{"formula": "fcc cobalt metal", "case": "substitutional scandium", "xc": "RPBE", "remark": "this method missed its lab check", "isotropic principal value of the elastic dipole (positive if it expands the crystal) [eV]": 9.9}
{"formula": "free-standing (111) slab of polar orthorhombic (Pca21) ZrO2 with 8 cation layers", "case": "polar axis c, with 1 × (OH⁻ added on the positive face and H⁺ added on the negative face) per 46 Å² cell", "xc": "r²SCAN+rVV10", "remark": "not checked against measurements", "mean bond length in cation layer 1 (counted from the polarization's positive face) [Å]": 2.149, "mean bond length in cation layer 2 (counted from the polarization's positive face) [Å]": 2.148, "mean bond length in cation layer 3 (counted from the polarization's positive face) [Å]": 2.149, "mean bond length in cation layer 4 (counted from the polarization's positive face) [Å]": 2.148, "mean bond length in cation layer 5 (counted from the polarization's positive face) [Å]": 2.148, "mean bond length in cation layer 6 (counted from the polarization's positive face) [Å]": 2.148}
{"formula": "gallium(III) arsenide", "sg": "F-43m, cubic", "case": "ordered substitutional alloy with Al occupying 1/4 of the Ga sites, neutral Ga3AlAs4 cell of symmetry P-43m", "xc": "RPBE", "mean lattice constant a (of the host's cell) [Å]": 5.795}
{"formula": "bare W(110) slab", "case": "C atom (in C4H10AlO; bonded to 3 H and C; one of 2 alike) of reacted AlMe2(OiPr) (split into C4H10AlO (on W) and CH3 (on W)), coverage 0.88 per nm²", "xc": "r²SCAN+rVV10", "remark": "other products may be lower", "shortest bond length C-H [Å]": 1.09, "longest bond length C-H [Å]": 1.10, "bond length C-C [Å]": 1.51, "height above the adsorbate-free surface's top heavy atom [Å]": 3.6}
{"formula": "wurtzite Al0.75Sc0.25N with Y on 8.33% of the cation sites", "case": "(0001) film at -2% biaxial strain, one quasi-random Al32Sc12Y4N48 cell", "xc": "GGA-PBEsol", "remark": "not checked against measurements", "longitudinal sound speed along c at open circuit [km/s]": 8.66}
{"formula": "a-In–Ga–Zn–O with cation ratio In:Ga:Zn = 4:1:1", "case": "O atom (bonded to 3 In; 2.77 Å from the defect) at an O vacancy holding one H (charge -1; as H on metal; the missing O was bonded to 3 In and 1 Zn; nearest metals Ga at 1.7 Å, In at 1.7 Å, In at 2.5 Å, In at 2.9 Å and Zn at 3.2 Å)", "xc": "LAK on r²SCAN geometries", "remark": "such values missed their lab check; a learned potential made the glass; metals trap two of the electrons, and in HSE06 such forms are almost never as stable as charge +1; the sign means little, as η is near 1", "quadrupole coupling C_Q of ¹⁷O [MHz]": -3.01}
{"formula": "bare RuAl(110)", "case": "surface Al atom (bonded to 6 Ru and 4 Al, and to Al of the adsorbate; 0.1 Å below the adsorbate-free surface's top heavy atom) beside intact adsorbed AlCl3, coverage 1.00 per nm²", "xc": "PBEsol ΔSCF on r²SCAN+rVV10 geometries", "remark": "its lab check passed, but had no case like this; at best metastable, as a reacted form is lower", "core-level Al 2p3/2 binding-energy shift (relative to the substrate's own line) [eV]": 0.25}
{"formula": "NaBa2O", "sg": "Cmme", "case": "r2SCAN structure, axes a < c < b", "xc": "HSE06", "remark": "without dispersion, so weakly bound layers or chains may lie too far apart", "ballistic conductance per area (across the (001) plane) [×10¹⁵ S/m²]": 0.143, "ballistic conductance per area (across the (100) plane) [×10¹⁵ S/m²]": 0.179, "ballistic conductance per area (across the (010) plane) [×10¹⁵ S/m²]": 0.196, "ballistic conductance per area (across the (110) plane) [×10¹⁵ S/m²]": 0.193, "ballistic conductance per area (across the (101) plane) [×10¹⁵ S/m²]": 0.180, "ballistic conductance per area (across the (011) plane) [×10¹⁵ S/m²]": 0.178}